Computed values

## VRu$_8$Si$_7$ in Pm$\bar{3}$m, no. 221
r²SCAN results
occupied Ru d-band center: -3.68 eV